First-principles data

| compound | space group | lab value | method | remark | result |
|---|---|---|---|---|---|
| Al2Si2O7 | P2_1/c, no. 14 | - | r2SCAN | - | lattice thermal conductivity along the a axis at 300 K from the Boltzmann transport equation with r2SCAN 19.55 W/m·K; b-axis lattice thermal conductivity at 300 K from the Boltzmann transport equation with r2SCAN 18.90 W/m·K; κL,c(300 K) from DFT (r2SCAN) + phonon BTE 17.80 W/m·K; phonon mean free path at 50% cumulative lattice thermal conductivity at 300 K (BTE, r2SCAN) 111.0 nm; κL (avg., isotopically pure, 300 K, r2SCAN-BTE) 19.12 W/m·K; proportion of heat-carrying phonon scattering due to four-phonon interactions in an r2SCAN BTE calculation at 300 K 6.9 % |
| Zn2Sc2O5 | R3m, no. 160 | - | r2SCAN | - | lattice thermal conductivity along the a axis at 300 K from the Boltzmann transport equation with r2SCAN 11.79 W/m·K; b-axis lattice thermal conductivity at 300 K from the Boltzmann transport equation with r2SCAN 11.79 W/m·K; κL,c(300 K) from DFT (r2SCAN) + phonon BTE 8.13 W/m·K; phonon mean free path at 50% cumulative lattice thermal conductivity at 300 K (BTE, r2SCAN) 32.6 nm; κL (avg., isotopically pure, 300 K, r2SCAN-BTE) 10.75 W/m·K; proportion of heat-carrying phonon scattering due to four-phonon interactions in an r2SCAN BTE calculation at 300 K 8.8 % |
| TiGe2O6 | C2/c | - | r2SCAN | - | lattice thermal conductivity along the a axis at 300 K from the Boltzmann transport equation with r2SCAN 2.65 W/m·K; b-axis lattice thermal conductivity at 300 K from the Boltzmann transport equation with r2SCAN 2.73 W/m·K; κL,c(300 K) from DFT (r2SCAN) + phonon BTE 4.85 W/m·K; phonon mean free path at 50% cumulative lattice thermal conductivity at 300 K (BTE, r2SCAN) 6.5 nm; κL (avg., isotopically pure, 300 K, r2SCAN-BTE) 3.38 W/m·K; proportion of heat-carrying phonon scattering due to four-phonon interactions in an r2SCAN BTE calculation at 300 K 29.5 % |
| α-SnSe | Pnma | thermal conductivity = 0.65 W/(m K) (polycrystal, 300 K, total), thermal conductivity = 1.9 W/(m K) (single crystal, along c, 300 K, total) | r2SCAN+rVV10 | - | lattice thermal conductivity along the a axis at 300 K from the Boltzmann transport equation with r2SCAN 0.94 W/m·K; b-axis lattice thermal conductivity at 300 K from the Boltzmann transport equation with r2SCAN 2.88 W/m·K; κL,c(300 K) from DFT (r2SCAN) + phonon BTE 1.43 W/m·K; phonon mean free path at 50% cumulative lattice thermal conductivity at 300 K (BTE, r2SCAN) 13.3 nm; κL (avg., isotopically pure, 300 K, r2SCAN-BTE) 1.79 W/m·K; proportion of heat-carrying phonon scattering due to four-phonon interactions in an r2SCAN BTE calculation at 300 K 15.7 % |
| Cd2ZnBe7Te10 | P1, no. 1 | - | r2SCAN+rVV10 | - | lattice thermal conductivity along the a axis at 300 K from the Boltzmann transport equation with r2SCAN 8.62 W/m·K; b-axis lattice thermal conductivity at 300 K from the Boltzmann transport equation with r2SCAN 8.43 W/m·K; κL,c(300 K) from DFT (r2SCAN) + phonon BTE 8.67 W/m·K; phonon mean free path at 50% cumulative lattice thermal conductivity at 300 K (BTE, r2SCAN) 229.0 nm; κL (avg., isotopically pure, 300 K, r2SCAN-BTE) 8.89 W/m·K; proportion of heat-carrying phonon scattering due to four-phonon interactions in an r2SCAN BTE calculation at 300 K 6.5 % |
| Mg2SeS | Pna2_1, no. 33 | - | r2SCAN | - | lattice thermal conductivity along the a axis at 300 K from the Boltzmann transport equation with r2SCAN 11.09 W/m·K; b-axis lattice thermal conductivity at 300 K from the Boltzmann transport equation with r2SCAN 10.77 W/m·K; κL,c(300 K) from DFT (r2SCAN) + phonon BTE 12.13 W/m·K; phonon mean free path at 50% cumulative lattice thermal conductivity at 300 K (BTE, r2SCAN) 110.4 nm; κL (avg., isotopically pure, 300 K, r2SCAN-BTE) 11.89 W/m·K; proportion of heat-carrying phonon scattering due to four-phonon interactions in an r2SCAN BTE calculation at 300 K 9.2 % |
| AlAsO4 | I4_1md, no. 109 | - | r2SCAN | - | lattice thermal conductivity along the a axis at 300 K from the Boltzmann transport equation with r2SCAN 26.29 W/m·K; b-axis lattice thermal conductivity at 300 K from the Boltzmann transport equation with r2SCAN 26.29 W/m·K; κL,c(300 K) from DFT (r2SCAN) + phonon BTE 31.06 W/m·K; phonon mean free path at 50% cumulative lattice thermal conductivity at 300 K (BTE, r2SCAN) 77.5 nm; κL (avg., isotopically pure, 300 K, r2SCAN-BTE) 27.91 W/m·K; proportion of heat-carrying phonon scattering due to four-phonon interactions in an r2SCAN BTE calculation at 300 K 2.4 % |
| Ga2Te5 | I4/m, no. 87 | - | r2SCAN+rVV10 | - | lattice thermal conductivity along the a axis at 300 K from the Boltzmann transport equation with r2SCAN 2.54 W/m·K; b-axis lattice thermal conductivity at 300 K from the Boltzmann transport equation with r2SCAN 2.54 W/m·K; κL,c(300 K) from DFT (r2SCAN) + phonon BTE 4.28 W/m·K; phonon mean free path at 50% cumulative lattice thermal conductivity at 300 K (BTE, r2SCAN) 55.5 nm; κL (avg., isotopically pure, 300 K, r2SCAN-BTE) 3.18 W/m·K; proportion of heat-carrying phonon scattering due to four-phonon interactions in an r2SCAN BTE calculation at 300 K 7.3 % |
| Rb3Ba4AgHf2Zr2Nb4O24 | Cmm2, no. 35 | - | r2SCAN | - | lattice thermal conductivity along the a axis at 300 K from the Boltzmann transport equation with r2SCAN 2.68 W/m·K; b-axis lattice thermal conductivity at 300 K from the Boltzmann transport equation with r2SCAN 2.66 W/m·K; κL,c(300 K) from DFT (r2SCAN) + phonon BTE 3.01 W/m·K; phonon mean free path at 50% cumulative lattice thermal conductivity at 300 K (BTE, r2SCAN) 4.3 nm; κL (avg., isotopically pure, 300 K, r2SCAN-BTE) 2.79 W/m·K; proportion of heat-carrying phonon scattering due to four-phonon interactions in an r2SCAN BTE calculation at 300 K 14.8 % |
| BeTe | P4_2/mnm, no. 136 | - | r2SCAN | - | lattice thermal conductivity along the a axis at 300 K from the Boltzmann transport equation with r2SCAN 21.20 W/m·K; b-axis lattice thermal conductivity at 300 K from the Boltzmann transport equation with r2SCAN 21.20 W/m·K; κL,c(300 K) from DFT (r2SCAN) + phonon BTE 37.19 W/m·K; phonon mean free path at 50% cumulative lattice thermal conductivity at 300 K (BTE, r2SCAN) 85.5 nm; κL (avg., isotopically pure, 300 K, r2SCAN-BTE) 32.15 W/m·K; proportion of heat-carrying phonon scattering due to four-phonon interactions in an r2SCAN BTE calculation at 300 K 7.1 % |
| Cu2SiS3 | Cmc21 | thermal conductivity = 2.3 W/(m K) (high-temperature form, 300 K), thermal conductivity = 2.3 W/(m K) (high-temperature allotrope, polycrystal, 298 K) | r2SCAN | - | lattice thermal conductivity along the a axis at 300 K from the Boltzmann transport equation with r2SCAN 5.81 W/m·K; b-axis lattice thermal conductivity at 300 K from the Boltzmann transport equation with r2SCAN 5.82 W/m·K; κL,c(300 K) from DFT (r2SCAN) + phonon BTE 6.30 W/m·K; phonon mean free path at 50% cumulative lattice thermal conductivity at 300 K (BTE, r2SCAN) 209.1 nm; κL (avg., isotopically pure, 300 K, r2SCAN-BTE) 6.01 W/m·K; proportion of heat-carrying phonon scattering due to four-phonon interactions in an r2SCAN BTE calculation at 300 K 14.6 % |
| Ge3SiO8 | P32 | - | r2SCAN | - | lattice thermal conductivity along the a axis at 300 K from the Boltzmann transport equation with r2SCAN 3.37 W/m·K; b-axis lattice thermal conductivity at 300 K from the Boltzmann transport equation with r2SCAN 3.37 W/m·K; κL,c(300 K) from DFT (r2SCAN) + phonon BTE 7.67 W/m·K; phonon mean free path at 50% cumulative lattice thermal conductivity at 300 K (BTE, r2SCAN) 65.3 nm; κL (avg., isotopically pure, 300 K, r2SCAN-BTE) 4.84 W/m·K; proportion of heat-carrying phonon scattering due to four-phonon interactions in an r2SCAN BTE calculation at 300 K 22.8 % |
| Cs3KRe2N6 | Aem2, no. 39 | - | r2SCAN | - | lattice thermal conductivity along the a axis at 300 K from the Boltzmann transport equation with r2SCAN 0.52 W/m·K; b-axis lattice thermal conductivity at 300 K from the Boltzmann transport equation with r2SCAN 1.73 W/m·K; κL,c(300 K) from DFT (r2SCAN) + phonon BTE 0.55 W/m·K; phonon mean free path at 50% cumulative lattice thermal conductivity at 300 K (BTE, r2SCAN) 6.6 nm; κL (avg., isotopically pure, 300 K, r2SCAN-BTE) 0.94 W/m·K; proportion of heat-carrying phonon scattering due to four-phonon interactions in an r2SCAN BTE calculation at 300 K 18.9 % |
| Li3Be3As2P | Cmme, no. 67 | - | r2SCAN | - | lattice thermal conductivity along the a axis at 300 K from the Boltzmann transport equation with r2SCAN 5.92 W/m·K; b-axis lattice thermal conductivity at 300 K from the Boltzmann transport equation with r2SCAN 4.62 W/m·K; κL,c(300 K) from DFT (r2SCAN) + phonon BTE 3.00 W/m·K; phonon mean free path at 50% cumulative lattice thermal conductivity at 300 K (BTE, r2SCAN) 21.9 nm; κL (avg., isotopically pure, 300 K, r2SCAN-BTE) 4.53 W/m·K; proportion of heat-carrying phonon scattering due to four-phonon interactions in an r2SCAN BTE calculation at 300 K 8.1 % |
| AuAlSnTe4 | C2, no. 5 | - | r2SCAN+rVV10 | - | lattice thermal conductivity along the a axis at 300 K from the Boltzmann transport equation with r2SCAN 1.30 W/m·K; b-axis lattice thermal conductivity at 300 K from the Boltzmann transport equation with r2SCAN 1.92 W/m·K; κL,c(300 K) from DFT (r2SCAN) + phonon BTE 0.56 W/m·K; phonon mean free path at 50% cumulative lattice thermal conductivity at 300 K (BTE, r2SCAN) 20.7 nm; κL (avg., isotopically pure, 300 K, r2SCAN-BTE) 1.27 W/m·K; proportion of heat-carrying phonon scattering due to four-phonon interactions in an r2SCAN BTE calculation at 300 K 14.5 % |
| ZnBe31O32 | P-4m2, no. 115 | - | r2SCAN | - | lattice thermal conductivity along the a axis at 300 K from the Boltzmann transport equation with r2SCAN 76.86 W/m·K; b-axis lattice thermal conductivity at 300 K from the Boltzmann transport equation with r2SCAN 76.86 W/m·K; κL,c(300 K) from DFT (r2SCAN) + phonon BTE 161.49 W/m·K; phonon mean free path at 50% cumulative lattice thermal conductivity at 300 K (BTE, r2SCAN) 64.4 nm; κL (avg., isotopically pure, 300 K, r2SCAN-BTE) 108.50 W/m·K; proportion of heat-carrying phonon scattering due to four-phonon interactions in an r2SCAN BTE calculation at 300 K 3.4 % |
| BeGeP2 | Pmma, no. 51 | - | r2SCAN | without scattering by electrons | lattice thermal conductivity along the a axis at 300 K from the Boltzmann transport equation with r2SCAN 61.92 W/m·K; b-axis lattice thermal conductivity at 300 K from the Boltzmann transport equation with r2SCAN 64.50 W/m·K; κL,c(300 K) from DFT (r2SCAN) + phonon BTE 25.99 W/m·K; κL (avg., isotopically pure, 300 K, r2SCAN-BTE) 55.99 W/m·K; phonon thermal conductivity κph in the direction where it is highest, from the Boltzmann equation with r2SCAN at 300 K 64.50 W/m·K |
| CdZnSb3As | P4_1, no. 76 | - | r2SCAN | - | lattice thermal conductivity along the a axis at 300 K from the Boltzmann transport equation with r2SCAN 4.24 W/m·K; b-axis lattice thermal conductivity at 300 K from the Boltzmann transport equation with r2SCAN 4.24 W/m·K; κL,c(300 K) from DFT (r2SCAN) + phonon BTE 3.30 W/m·K; phonon mean free path at 50% cumulative lattice thermal conductivity at 300 K (BTE, r2SCAN) 213.8 nm; κL (avg., isotopically pure, 300 K, r2SCAN-BTE) 3.97 W/m·K; proportion of heat-carrying phonon scattering due to four-phonon interactions in an r2SCAN BTE calculation at 300 K 9.9 % |
| MgCo2O4 | Pnma, no. 62 | - | r2SCAN | - | lattice thermal conductivity along the a axis at 300 K from the Boltzmann transport equation with r2SCAN 6.80 W/m·K; b-axis lattice thermal conductivity at 300 K from the Boltzmann transport equation with r2SCAN 26.19 W/m·K; κL,c(300 K) from DFT (r2SCAN) + phonon BTE 9.64 W/m·K; phonon mean free path at 50% cumulative lattice thermal conductivity at 300 K (BTE, r2SCAN) 23.4 nm; κL (avg., isotopically pure, 300 K, r2SCAN-BTE) 14.39 W/m·K; proportion of heat-carrying phonon scattering due to four-phonon interactions in an r2SCAN BTE calculation at 300 K 8.4 % |
| LiAg3Si2O6 | P2_1, no. 4 | - | r2SCAN+rVV10 | - | lattice thermal conductivity along the a axis at 300 K from the Boltzmann transport equation with r2SCAN 1.49 W/m·K; b-axis lattice thermal conductivity at 300 K from the Boltzmann transport equation with r2SCAN 0.92 W/m·K; κL,c(300 K) from DFT (r2SCAN) + phonon BTE 1.05 W/m·K; phonon mean free path at 50% cumulative lattice thermal conductivity at 300 K (BTE, r2SCAN) 2.1 nm; κL (avg., isotopically pure, 300 K, r2SCAN-BTE) 1.15 W/m·K; proportion of heat-carrying phonon scattering due to four-phonon interactions in an r2SCAN BTE calculation at 300 K 14.3 % |
| CuBe18BSe20 | P2, no. 3 | - | r2SCAN | - | lattice thermal conductivity along the a axis at 300 K from the Boltzmann transport equation with r2SCAN 30.88 W/m·K; b-axis lattice thermal conductivity at 300 K from the Boltzmann transport equation with r2SCAN 16.14 W/m·K; κL,c(300 K) from DFT (r2SCAN) + phonon BTE 33.28 W/m·K; phonon mean free path at 50% cumulative lattice thermal conductivity at 300 K (BTE, r2SCAN) 152.2 nm; κL (avg., isotopically pure, 300 K, r2SCAN-BTE) 33.54 W/m·K; proportion of heat-carrying phonon scattering due to four-phonon interactions in an r2SCAN BTE calculation at 300 K 5.7 % |
| Cu3Mg2SbO6 | R-3c | - | r2SCAN | - | lattice thermal conductivity along the a axis at 300 K from the Boltzmann transport equation with r2SCAN 13.46 W/m·K; b-axis lattice thermal conductivity at 300 K from the Boltzmann transport equation with r2SCAN 13.46 W/m·K; κL,c(300 K) from DFT (r2SCAN) + phonon BTE 15.89 W/m·K; phonon mean free path at 50% cumulative lattice thermal conductivity at 300 K (BTE, r2SCAN) 63.9 nm; κL (avg., isotopically pure, 300 K, r2SCAN-BTE) 14.57 W/m·K; proportion of heat-carrying phonon scattering due to four-phonon interactions in an r2SCAN BTE calculation at 300 K 17.2 % |
| Hg2As3P | C2, no. 5 | - | r2SCAN | - | lattice thermal conductivity along the a axis at 300 K from the Boltzmann transport equation with r2SCAN 2.29 W/m·K; b-axis lattice thermal conductivity at 300 K from the Boltzmann transport equation with r2SCAN 1.28 W/m·K; κL,c(300 K) from DFT (r2SCAN) + phonon BTE 1.81 W/m·K; phonon mean free path at 50% cumulative lattice thermal conductivity at 300 K (BTE, r2SCAN) 27.1 nm; κL (avg., isotopically pure, 300 K, r2SCAN-BTE) 1.60 W/m·K; proportion of heat-carrying phonon scattering due to four-phonon interactions in an r2SCAN BTE calculation at 300 K 16.0 % |
| M'-YTaO4 | P2/c, no. 13 | - | r2SCAN | - | lattice thermal conductivity along the a axis at 300 K from the Boltzmann transport equation with r2SCAN 7.15 W/m·K; b-axis lattice thermal conductivity at 300 K from the Boltzmann transport equation with r2SCAN 4.73 W/m·K; κL,c(300 K) from DFT (r2SCAN) + phonon BTE 7.65 W/m·K; phonon mean free path at 50% cumulative lattice thermal conductivity at 300 K (BTE, r2SCAN) 22.6 nm; κL (avg., isotopically pure, 300 K, r2SCAN-BTE) 6.54 W/m·K; proportion of heat-carrying phonon scattering due to four-phonon interactions in an r2SCAN BTE calculation at 300 K 4.2 % |